DFT results

crystal  symmetry  method  result
FeHf2N  P63/mmc, #194  r2SCAN  density 12.22 g/cm³; mean distance to the nearest neighbour 2.381 Å; lattice constant a 3.158 Å; lattice constant c 13.44 Å; mean distance from the Fe site to its 12 nearest neighbours 2.934 Å
CoFeMnNi  Pmmm, #47  PBEsol  density 8.983 g/cm³; mean distance to the nearest neighbour 2.459 Å; lattice constant a 3.465 Å; lattice constant b 3.489 Å; lattice constant c 3.493 Å; mean distance from the Co site to its 12 nearest neighbours 2.462 Å